Crystal & System & Functional & Remark & d_min(Si–Ta), adsorbate Si to surface Ta [Å] & Shortest Si(adsorbate)–Si(surface) bond length [Å] & d_min(H–Ta), adsorbate H to surface Ta [Å] & Maximum Si-H bond length within the adsorbate [Å] & r(Si–Cl) within the adsorbate [Å] \\
\hline
SiH2Cl adsorbed on the N(CH3)2-precovered Si-terminated TaSi2(10-12) surface (3.9 N(CH3)2/nm²) & slab area 1.53 × 10⁻¹⁴ cm² per cell & rev-vdW-DF2 & the layer rearranges into a higher form than its reference, and a lower one may exist & 2.69 & 2.73 & 1.88 & 1.70 & 2.20 \\